Compound; Space group; Case; Theory; Remark; Specific surface energy [J m-2]; experiment
PtPdTe4; P21/c; (001) surface, 9.9 Å film; GGA-PBE; -; 0.31; -
MoP; P-6m2; (11-20) surface, 8.0 Å film; PET-OMat-S (machine-learned potential); -; 2.29; -
B20 nickel monosilicide; -; (001) slab, 4.5 Å thick film; GGA-PBEsol; -; 1.20; -
Al₂PAs; P3m1; (112̄0) slab, 9.8 Å thick film; LDA; -; 0.89; -
LaB6; Pm-3m; (110) surface, 14.7 Å film; PET-MAD-S 1.6 (machine-learned potential); -; 2.72; -
RbHg₂; Imma; (100) slab, 5.3 Å thick film; GGA-PBE; -; 0.43; -
tantalum carbide (TaC); P6₃mc; (101̄0) slab, 8.8 Å thick film; PET-OMat-S (machine-learned potential); -; 1.84; TaC (phase not stated): mean surface energy = 1.29 J/m² (1373 K)
CsLiBr₂; P4/nmm; (100) slab, 10.5 Å thick film; PET-MAD-S 1.6 (machine-learned potential); -; 0.19; -
Ti₂CuAl; Pmmm; (110) slab, 6.9 Å thick film; PET-OMat-S (machine-learned potential); -; 1.62; -
CrGeTe₂; P3̄m1; (101̄0) slab, 7.2 Å thick film; GGA-PBE; -; 0.20; -
rock salt strontium sulfide; Fm3̄m; (110) slab, 12.9 Å thick film; PBE+D3(BJ); doubtful: it includes the strain energy of another functional's geometry; 1.05; -
Pd₂InSb; Pmn2₁; (100) slab, 7.9 Å thick film; r²SCAN; doubtful: it includes the strain energy of another functional's geometry; 0.99; -
rock-salt TiN; Fm-3m; (001) surface, 10.6 Å film; GGA-PBE; -; 1.21; -
WC-type niobium nitride; -; (112̄0) slab, 5.9 Å thick film; GGA-PBE; -; 2.79; -
V₃B₂; P4/mbm; (100) slab, 5.7 Å thick film; r²SCAN; doubtful: it includes the strain energy of another functional's geometry; 4.13; -
alpha-titanium; P6₃/mmc; (0001) slab, 4.6 Å thick film; LDA; doubtful: it includes the strain energy of another functional's geometry; 2.02; Ti (P63/mmc): mean surface energy = 1.7 J/m²
ZrSiC₂; P6₃mc; (101̄0) slab, 14.2 Å thick film; GGA-PBE; doubtful: it includes the strain energy of another functional's geometry; 0.89; -
monoclinic hafnium oxide; P2₁/c; (010) slab, 10.3 Å thick film; PET-OMat-S (machine-learned potential); -; 2.45; -
B1 barium oxide; -; (110) slab, 11.9 Å thick film; GGA-PBE; -; 0.67; -
wurtzite AlSb; P63mc; (10-10) surface, 3.8 Å film; AM05; doubtful: it includes the strain energy of another functional's geometry; 0.48; -
IrPd₃; P2₁/m; (010) slab, 3.9 Å thick film; MACE-MPA-0 (machine-learned potential); -; 1.69; -
CdCl2; Pnnm; (001) surface, 9.7 Å film; rSCAN; doubtful: it includes the strain energy of another functional's geometry; 0.39; -
B2 YIr; Pm3̄m; (110) slab, 19.1 Å thick film; r²SCAN; -; 1.64; -
TiCoSi; Pnma; (100) slab, 6.1 Å thick film; GGA-PBE; -; 2.58; -
Na2PdAs2; Cmcm; (100) surface, 12.0 Å film; GGA-PBEsol; doubtful: it includes the strain energy of another functional's geometry; 0.37; -
WCr₂Si₆; C222; (001) slab, 6.4 Å thick film; LDA; doubtful: it includes the strain energy of another functional's geometry; 2.26; -
titanium monosilicide (TiSi); Cmmm; (010) slab, 10.3 Å thick film; PBE+rVV10L; doubtful: it includes the strain energy of another functional's geometry; 1.40; -
In2Al3P4As; Imm2; (100) surface, 4.0 Å film; PET-OMat-S (machine-learned potential); -; 0.57; -
Fe₂SeTe; P6̄m2; (112̄0) slab, 5.8 Å thick film; GGA-PBEsol; -; 0.85; -
Sc₂InN₃; C2/m; (100) slab, 13.6 Å thick film; GGA-PBE; doubtful: it includes the strain energy of another functional's geometry; 0.88; -
Zr₂Au; I4/mmm; (100) slab, 9.9 Å thick film; LDA; doubtful: it includes the strain energy of another functional's geometry; 2.06; -
Ga₄AlAs₅; Cm; (010) slab, 4.0 Å thick film; LDA; -; 0.68; -